CV2 (Pbcn) was studied in DFT-r2SCAN, where its refractive index n (λ = 589 nm) equals 3.673, its refractive index n (λ = 193 nm) equals 2.048 and its extinction coefficient k at 193 nm equals 2.827.
Ag2Al2S3Te (C2) was studied in PBEsol+D3(BJ) (remark: doubtful), where its directionally averaged hole effective mass (harmonic mean) equals 0.452 mₑ.
RuAl2 (I4/mmm) (+1% uniaxial strain along [110]) was studied in AM05, where its cell volume per atom equals 14 A^3/atom.
Within TASK, In5AsSb4 (I-4) (remark: doubtful: the gap is so narrow that the bands may be inverted) is found to have a directionally averaged hole effective mass (harmonic mean) of 0.045 mₑ.
CrAs3Se6S2 (C2/m) was studied in r2SCAN+rVV10, where its ΔH_f equals -0.2 eV/atom.
Within HISS, Zr2TiCo3Cu6 (Fmmm) (-0.8% biaxial strain in the (001) plane) is found to have a density of states within about 0.4 eV of the Fermi energy of 0.254 states/eV per atom.
MgHgPbSnTe4 (P2/m) was studied in DFT-r2SCAN, where its mass density equals 7.196 g/cm^3, its average nearest-neighbor distance ⟨d_NN⟩ equals 3.075 Å, its unit-cell edge length a equals 7.669 Å, its b-axis length equals 4.408 Å, its unit cell dimension c equals 7.717 Å and its β (conventional cell) equals 110.2 °.
Within DFT-PBEsol, Co2Pt5Ni5 (C2/m) is found to have a ΔH_f of -0.1 eV/atom.
Bi2Se2Te (R3m) (+3% biaxial strain in the (0001) plane) was studied in CHGNet 0.3.0+D3(BJ) (machine-learned potential) (remark: doubtful: it relaxed to a cell whose proportions differ from the given one's by over 8%), where its energy difference ΔE with respect to the unstrained lattice equals 2.375 meV per atom and its mean biaxial stress (tension positive) equals 0.393 GPa.
Hg5SSeTe3 (R3m) (+1.6% biaxial strain in the (0001) plane, other dimensions held) was studied in SOGGA, where its energy difference ΔE with respect to the unstrained lattice equals 5.028 meV per atom and its mean biaxial stress (tension positive) equals 1.584 GPa.
Within DFT-PBEsol, B2PAs (P3m1) (+2.4% biaxial strain in the (0001) plane) is found to have a cell volume per atom of 13 A^3/atom.
Na6PNbS8 (P-4m2) was studied in SevenNet-l3i5 (machine-learned potential), where its Hill shear modulus equals 2.41 GPa, its polycrystalline Young's modulus (Hill) equals 6.48 GPa, its elastic modulus C11 equals 10.33 GPa, its elastic modulus C12 equals 8.58 GPa, its elastic modulus C13 equals 1.89 GPa and its elastic modulus C33 equals 17.40 GPa.
β-Mg2V2O7 was studied in DFT-r2SCAN (remark: doubtful), where its directionally averaged hole effective mass (harmonic mean) equals 2.561 mₑ.
Ta2Pt3 (Immm) was studied in PET-MAD-S 1.6 (machine-learned potential), where its ΔH_f equals -0.7 eV/atom.
Within r2SCAN+rVV10, CdLa2MnO6 (R-3) is found to have a θ_D from elastic constants of 355.8 K.
Within DFT-r2SCAN, HfZrO4 (I41/amd) is found to have a calculated lowest direct bandgap of 4.034 eV.
Within DFT-r2SCAN, BeAu2F4 (I-42m) (remark: doubtful) is found to have a unit cell dimension c of 5.488 Å.
rhombohedral Ni3C was studied in AM05 (remark: doubtful: it includes the strain energy of another functional's geometry), where its ΔH_f equals 0.0 eV/atom. In experiments on Ni3C (hexagonal, R-3c), the formation enthalpy is 36 kJ/mol (298 K).
naquite (FeSi) (-4.5% biaxial strain in the (110) plane) was studied in DFT-PBEsol (remark: doubtful: two programs disagree under PBEsol), where its 589 nm reflectivity equals 45.73 %, its refractive index n (λ = 589 nm) equals 3.661, its extinction coefficient k at 589 nm equals 2.293 and its refractive index n (λ = 193 nm) equals 2.879.
Within SevenNet-l3i5 (machine-learned potential), Sr4N2HBr (R-3m) (remark: without LO-TO splitting) is found to have an ω_max(Γ) of 626 cm^-1.
Within rev-vdW-DF2, SnGeSSe (P21/m) is found to have a cell volume per atom of 24 A^3/atom.
HfPtO4 (I41md) was studied in DFT-r2SCAN, where its effective mass of electrons equals 1.03 mₑ.
PbZn4SSe4 (R3m) was studied in DFT-PBEsol, where its ΔH_f equals -0.4 eV/atom.
Within DFT-HSE06, Cs3MoO3H3 (R3) (+2% uniaxial strain along [1-100]) (remark: doubtful: the cells may differ in a second way, such as a distortion that only some of them made, so their differences needn't come from the stated change) is found to have a calculated lowest direct bandgap of 4.131 eV.
MoAu7 (P-6m2) was studied in DFT-r2SCAN, where its incompressibility equals 165 GPa.
ScOI (C2/m) (-2% biaxial strain in the (100) plane) was studied in r2SCAN+D3(BJ), where its calculated lowest direct bandgap equals 2.510 eV.
Mg4SSe2Te (C2) was studied in DD-r2SCANH, where its strong-absorption edge at α = 10 × 10⁴ cm⁻¹ equals 5.243 eV, its 589 nm reflectivity equals 12.45 %, its refractive index n (λ = 589 nm) equals 2.090, its extinction coefficient k at 589 nm equals 0.000, its refractive index n (λ = 193 nm) equals 3.127 and its extinction coefficient k at 193 nm equals 1.107.
Zr3GeP (Cmcm) was studied in DFT-r2SCAN, where its cell volume per atom equals 20 A^3/atom.
BiTeSe3 (P21/m) (at 2 GPa) was studied in DFT-r2SCAN, where its maximum first-shell Se–neighbour separation r_max equals 3.207 Å and its relative change in volume ΔV/V_0 equals -7.406 %.
Within rev-vdW-DF2, InSbSSe2 (P3m1) (-0.5% uniaxial strain along [11-20]) is found to have an effective mass of electrons of 0.15 mₑ.
Within DFT-r2SCAN, Co2NiAl5 (I4mm) (+1.2% uniaxial strain along [100]) is found to have a unit cell dimension c of 12.12 Å, a mass density of 5.239 g/cm^3, an average nearest-neighbor distance ⟨d_NN⟩ of 2.477 Å, a minimum distance from Co to its nearest neighbors of 2.447 Å, a maximum first-shell Co–neighbour separation r_max of 3.043 Å and a mean transverse strain ε_trans of -0.586 %.
Sr2Ca2SbBiSe (I4mm) was studied in MS1 (remark: doubtful: it includes the strain energy of another functional's geometry), where its ΔH_f equals -1.2 eV/atom.